DFT results

## amorphous SiO$_{2}$ surface bearing 4.1 OH groups per nm², reaction O-H* + MoO2Cl2 → O-MoO2Cl* + HCl at a full inhibitor layer of butylphosphonic acid (bound by BuPO3H2 + OH* → PC4H10O3* + H2O; 3.4 per nm²), 1.45 nm² cell
optB88-vdW//r²SCAN+rVV10 results
remark: not checked against measurements; an unconfirmed saddle; one patch of a glass that a learned potential made; the slab has a lower form
transition-state energy (relative to the separated reactants): 1.17 eV
activation barrier (from the adsorbed state): 2.06 eV

## β-Si$_{3}$N$_{4}$(0001) surface with OH and NH densities of 6.0 and 6.0 nm⁻², respectively, reaction N-H* + Hf(NO3)4 → N-Hf(NO3)3* + HNO3, 1.50 nm² cell
rev-vdW-DF2//r²SCAN+rVV10 results
remark: r2SCAN+rVV10 missed its lab check on barriers; other bonds change too; the slab has a lower form
transition-state energy (relative to the separated reactants): 0.59 eV

## bare ruthenium(0001), reaction Hf(NMe2)4 → Hf(NMe2)3* + NMe2* (Hf(NMe2)4 = tetrakis(dimethylamido)hafnium) at a full inhibitor layer of benzenethiol (bound by PhSH → C6H5* + S* + ½ H2; 1.9 per nm²), 1.57 nm² cell
optB88-vdW//r²SCAN+rVV10 results
remark: not checked against measurements; an unconfirmed saddle; the inhibitors move aside, over an unknown barrier
transition-state energy (relative to the separated reactants): 0.95 eV
activation barrier (from the adsorbed state): 1.98 eV
shift of the transition-state energy by the inhibitor (inhibited less uninhibited surface, each at its best site): 3.52 eV

## amorphous Al$_{2}$O$_{3}$ surface bearing 7.2 OH groups per nm², reaction [C2H3O2]* + MoCp2H2 → H* + [C2H3O2]MoH(C5H5)2* (MoCp2H2 = bis(cyclopentadienyl)dihydridomolybdenum) at a full inhibitor layer of acetic acid (bound by AcOH + OH* → C2H3O2* + H2O; 5.4 per nm²), less one molecule per cell,, 1.11 nm² cell
r²SCAN+rVV10 results
remark: not checked against measurements; from a constrained structure, not a true saddle; one patch of a glass that a learned potential made; the reference layer relaxed to a lower form; the slab has a lower form
transition-state energy (relative to the separated reactants): 1.37 eV
activation barrier (from the adsorbed state): 2.16 eV

## bare tungsten(110), reaction MoOCl4 → MoOCl3* + Cl* at a full inhibitor layer of butylphosphonic acid (bound by BuPO3H2 → PC4H10O3* + ½ H2; 5.4 per nm²), less one molecule per cell,, 1.48 nm² cell
optB88-vdW//r²SCAN+rVV10 results
remark: not checked against measurements; the inhibitors move aside, over an unknown barrier; the reference layer relaxed to a lower form
transition-state energy (relative to the separated reactants): -1.51 eV